DFT results

- low-density amorphous structure of InGaZnO4 at 4.75 grams per cubic centimetre, In atom (with a share of the trapped electrons; neighbours O at 2.14, 2.16, 2.18, 2.33 and 2.41 Å; nearest metal In at 2.97 Å; 2.78 Å from the defect) at interstitial H (charge -1; as a hydroxyl; nearest metals Zn at 2.5 Å, In at 2.8 Å, Ga at 2.9 Å, In at 2.9 Å and Ga at 3.5 Å): LAK ΔSCF on r2SCAN geometries (remark: not checked against measurements; a learned potential made the glass; it may ionize in a larger cell; metals trap two of the electrons, and in HSE06 such forms are almost never as stable as charge +1; includes a lasting rearrangement of the glass; without the cell's charged background, about 0.2 eV higher per unit of positive charge) core-level In 3d binding-energy shift (relative to its element's mean in the defect-free film) -0.46 eV
- La2Zn5Sn in Cmcm, r2SCAN structure, axes a < c < b: LAK ballistic conductance per area (across the (001) plane) 0.261 ×10¹⁵ S/m², ballistic conductance per area (across the (100) plane) 0.349 ×10¹⁵ S/m², ballistic conductance per area (across the (010) plane) 0.188 ×10¹⁵ S/m², ballistic conductance per area (across the (110) plane) 0.341 ×10¹⁵ S/m², ballistic conductance per area (across the (101) plane) 0.334 ×10¹⁵ S/m², ballistic conductance per area (across the (011) plane) 0.248 ×10¹⁵ S/m²
- single gas-phase pair of neutral Fe and Ru atoms, lowest-lying state found, taken as positive with the positive pole at Ru: scalar-relativistic r2SCAN dipole moment (1.2 Å apart) -0.08 D, dipole moment (1.3 Å apart) 0.04 D, dipole moment (1.4 Å apart) 0.16 D, dipole moment (1.5 Å apart) 0.73 D, dipole moment (1.6 Å apart) 0.87 D, dipole moment (1.8 Å apart) 0.62 D
- Au in Fm-3m, free-standing 1.86 nm thick (100) film, 9 atomic layers, 300 K, current along [011]: RPBE on rescaled r2SCAN geometries (remark: not checked against measurements) ballistic conductance per width 20.6 G₀/nm, ballistic conductance per cross-sectional area 0.846 ×10¹⁵ S/m², ratio to the bulk's ballistic conductance per area 0.969, ratio to the bulk's conductivity (at the same constant relaxation time) 0.911
- an O vacancy near the interface of amorphous Al2O3 on amorphous In3GaZn2O8, 3.3 Å into the amorphous Al2O3 from interface 1, at a site bonded to 4 Al, Fermi level at the VBM of amorphous In3GaZn2O8, against O2 molecules: DFT-r2SCAN (remark: one site in one model; not checked against measurements) formation energy (charge 0) 7.06 eV
- clean Ge(001)-2×1, reaction BH3(g) → BH2* + H* (dissociative adsorption; BH2 goes to the B atom and H to the Ge atom) at the two atoms of one dimer (bare Ge and bare B), 2.56 nm² cell: HSE06-D3(BJ)//r2SCAN+rVV10 (remark: not checked against measurements) adsorption energy before reaction (negative if bound) -2.12 eV, reaction energy (from the separated reactants to the product) -1.68 eV
- an interstitial O2 molecule in amorphous In-Ga-Zn oxide (In:Ga:Zn = 1:2:1), mean over sites beside voids, Fermi level at the conduction band minimum, against O2 gas: HISS (remark: a learned potential made the glass; not checked against measurements, and a related check on crystals missed; without dispersion) formation energy (charge 0) 0.82 eV, formation energy (charge -1) -0.43 eV, formation energy (charge -2) -1.38 eV
- anatase (TiO2), Gd-on-Ti substitution (Gd_Ti), Δμi = 0 for all elements, relative to the elemental phases: r2SCAN with HSE06 band edges (remark: the guest's 4f shell is frozen; not checked against measurements) formation energy with Fermi level in mid gap 2.11 eV, most stable charge with Fermi level in mid gap -1 e
- clean TiN(100) vs. a-SiO2 with 4.1 OH/nm², initial uptake of MoOF4 after the inhibitor acetic acid (100 Pa; a full layer wherever it stays), P_prec = 10 Pa: transition-state theory on r2SCAN+rVV10 (no better than guessing on published processes) (remark: this method missed its lab check on sticking probabilities; first steps on ideal surfaces, not a film's selectivity; one patch of a glass that a learned potential made; the limits are for a further step that takes 1 s or no time; the slab has a lower form; this approach missed its lab check on selectivity; uptake on TiN(100) may be too low) lower limit of log10 of the uptake rate on TiN(100) over that on SiO2 (250 °C) -4.8, upper limit of log10 of the uptake rate on TiN(100) over that on SiO2 (250 °C) 11.1
- rutile TiO2 with 3 Ti replaced by Te in a supercell of 8 formula units, one SQS supercell relaxed to zero stress, C2 symmetry: DD-PBE0 on r2SCAN+rVV10 geometries (remark: not checked against measurements) calculated band gap 2.92 eV
- the reaction RuH(PF3)2* → RuH(PF3)* + PF3* on Al-terminated RuAl(100): optB88-vdW//rev-vdW-DF2 (remark: the same calculation in rev-vdW-DF2 missed its lab check; only an estimate, as no saddle converged) activation barrier from the adsorbed reactant 1.94 eV
- alpha-Al2O3 in R-3c, C-on-Al substitution (C_Al), q = +1, C relaxed off-site, no electron–phonon scattering, defect density 1e20 cm⁻³, isotropic average: r2SCAN + T-matrix and Boltzmann transport (remark: this method missed its lab check on dopants that give free carriers) lattice thermal conductivity at 300 K (with only the defect's mass change) 38.6 W/(m K)
- gas-phase reaction HN(CH3)2 → CH3NCH2 + H2: transition-state theory on r2SCAN-D4//PBE0-D3(BJ) with Lindemann falloff (remark: the same calculation in ωB97M-V missed its lab check on main-group rates) log10 of the rate constant in s⁻¹ (300 °C, in 100 Pa of N2) -23.1
- SiO2(101) (α-cristobalite, 4.9 single silanols/nm²), band of the wag of NH2 bonded to Mo (mixed with the Mo-N stretch of NH2 bonded to Mo; one mode per cell) at the reacting site after the step O-MoCl4* + NH3 → O-MoCl3(NH2)* + HCl (earlier: MoCl5 binds at O-H and loses Cl as HCl), 1.6 nm² surface cell: rev-vdW-DF2 (remark: not checked against measurements; the product may have lower forms; less sure, as it couples to atoms that were held) infrared intensity (per cell, field normal to the surface) 41 km/mol
- vapor-phase elimination of atomic F from ClO2F to give ClO2: CCSD(T)//ωB97X-D3(BJ) (remark: not checked against measurements) bond dissociation energy at 0 K 2.11 eV
- Ta4N5 (tantalum nitride) in I4/m, Cu-on-Ta substitution (Cu_Ta): RPBE on r2SCAN geometries (remark: not checked against measurements) solution energy (against bulk Cu and bulk Ta) 3.28 eV
- F⁻-induced Si–Si bond scission in the silicon model cluster SiH(OH)2–SiH3 in water, plus 3 explicit H2O, etchant conc. 1 M, proceeding associatively: ωB97M-V/SMD//B3LYP-D4 (remark: this method missed its lab check) gas-phase electronic part of the Gibbs energy barrier at 25 °C -101.8 kJ/mol, continuum solvation part of the Gibbs energy barrier at 25 °C 83.7 kJ/mol, zero-point part of the Gibbs energy barrier at 25 °C 7.1 kJ/mol, thermal enthalpy part of the Gibbs energy barrier at 25 °C -0.8 kJ/mol, entropic (-TΔS) part of the Gibbs energy barrier at 25 °C 53.1 kJ/mol
- atomic H adsorbed on Si-terminated CoSi2(111) precovered with 16.1 Si per nm², supercell area of 1.12 nm²: optB88-vdW//rev-vdW-DF2 (remark: the same calculation in rev-vdW-DF2 missed its lab check on clean surfaces) formation energy (against H2(g)) -0.41 eV, change in adsorption energy from the clean surface (positive if weaker) -0.10 eV
- gas-phase reaction Al(CH3CH(CH2)CH3)2F → Al(CH3CH(CH2)CH3)2 + F: optB88-vdW//PBE0-D3(BJ) (remark: not checked against measurements) reaction enthalpy at 298 K 670.7 kJ/mol
- amorphous 5:1:3 indium-gallium-zinc oxide, O atom (bonded to 3 In and 1 Zn; 2.98 Å from the defect) at an O vacancy holding one H (charge +1; as H on metal; the missing O was bonded to 2 In, 1 Ga and 1 Zn; nearest metals In at 2.0 Å, In at 2.2 Å, Zn at 2.5 Å, Ga at 2.8 Å and Zn at 3.6 Å): HSE06 on r2SCAN geometries (remark: such values missed their lab check; a learned potential made the glass; the structure isn't a minimum in HSE06; the sign means little, as η is near 1) quadrupole coupling C_Q of ¹⁷O -1.55 MHz
- gas-phase dissociative ionization e⁻ + TiCpH3 → TiCpH2⁺ (rearranged) + H + 2 e⁻: PBE0-D3(BJ)//ωB97X-D3(BJ) (remark: not checked against measurements) thermochemical threshold energy at 0 K 8.49 eV
- gas-phase reaction CrCp(CO)2(NO) → CrCp(CO)2 + NO: a collision-limit estimate on ωB97M(2)//PBE0-D3(BJ) (remark: not checked against measurements; far from the other functionals) log10 of an upper bound on the high-pressure rate constant in s⁻¹ (200 °C) -25.3, log10 of an upper bound on the high-pressure rate constant in s⁻¹ (300 °C) -17.5, log10 of an upper bound on the high-pressure rate constant in s⁻¹ (400 °C) -12.0
- [Ru(H2PO4)(H2O)5]+ (solvent: water), octahedral, singlet, ligand bound by 1 phosphoryl O, protonated at phosphoryl O ×2; ligand, in any protonation state: phosphate: ωB97M-V/SMD//B3LYP-D4 with no outer waters intrinsic atomic orbital charge on Ru 0.93 e, intrinsic atomic orbital charge on the H2PO4 ligand -0.67 e, mean intrinsic atomic orbital charge per water ligand 0.15 e, intrinsic atomic orbital charge on the most positive H 0.438 e
- second transition state in the aqueous oxidation of the Si-Si bond of Si(SiH3)3-SiH3 (a cluster model of silicon) by H2O2, 3 further explicit waters, etchant at 1 mol/L, multistep oxidation; at this point: Si-O forms, Si-Si breaks, O-O breaks and H transfer: B3LYP-D4/C-PCM Si-Si distance (bond to the leaving group) 2.463 Å, magnitude of the imaginary frequency 483 cm-1, Si-O distance (forming bond) 2.573 Å, angle between the forming bond and the bond to the leaving group 42 degrees
- bond scission in a free AsH2(SH) molecule to form AsH2 and SH: r2SCAN-D4//ωB97X-D3(BJ) (remark: not checked against measurements) bond dissociation energy at 0 K 2.50 eV
- interstitial In atom in amorphous hydrogenated silicon nitride, a-SiN:H, containing 20 at.% H, charge state q = +1, arithmetic mean over cells: DD-PBE0 on r2SCAN geometries (remark: not checked against measurements; the glass is a bond-switching model; the guest binds to a flaw of the glass in some cells) barrier to migrate 10 Å from its lowest site 2.36 eV
- gas-phase dissociative electron attachment e⁻ + WO2(NEtMe)2 → WO(NEtMe)2 + O⁻: r2SCAN-D4//ωB97X-D3(BJ) (remark: not checked against measurements) thermochemical threshold energy at 0 K 5.96 eV
- hexagonal CdSe, Ru-on-Cd substitution (Ru_Cd): DFT-HSE06 (remark: a charge may not be stable) zero phonon line (electron capture at charge +2) 1.15 eV, relaxation energy (electron capture at charge +2) 0.36 eV, mean phonon energy (electron capture at charge +2) 20 meV, lower bound on the Huang Rhys factor (electron capture at charge +2) 18.2, classical barrier to nonradiative capture (electron capture at charge +2) 0.43 eV, emission peak if radiative (electron capture at charge +2) 0.79 eV
- gas-phase electron-impact dissociative ionization XeF3 + e⁻ → F⁺ + XeF2 + 2e⁻: B2GP-PLYP-D3(BJ)//ωB97X-D3(BJ) (remark: not checked against measurements) thermochemical threshold energy at 0 K 17.35 eV
- TiN(001)/m-HfO2(010)/TiN(001) stack with 3.7 extra O atoms per nm², N atom (bonded to 4 Ti at 1.98 to 2.19 Å and 1 La at 2.50 Å; bonded to the added La; in the electrode's outer plane) at La on Ti's site (0.5 Å outside the electrode's outer plane) in a stack: r2SCAN ΔSCF (remark: atoms' shifts narrowly missed their lab check; one small model of the interface) core-level N 1s binding energy (from the Fermi level, calibrated to one measured line) 396.14 eV, core-level N 1s binding-energy shift (relative to the mean line inside the electrode without the defect) -1.02 eV
- HfO2 in Pca21, interstitial Ta: G0W0@r2SCAN + r2SCAN relaxation energies (remark: a lower state may be missing; spin-orbit coupling matters here, and is left out; less sure for a partly filled d or f shell; a charge may not be stable; the host's gap may be too narrow; not converged with the cell's size; not checked against measurements) transition level above valence band (+2/+1) 3.68 eV
- hcp-Ru STGB (10-11)[1-210] with Ag solute, one solute per 0.66 nm² of boundary area: DFT-r2SCAN (remark: only its sign was checked against measurements) Rice-Wang change in the work of separation per solute atom (negative if embrittling) (solute at its most stable site on either fracture surface) -1.83 eV, change in the work of separation per area (solute at its most stable site on either fracture surface) -0.45 J/m²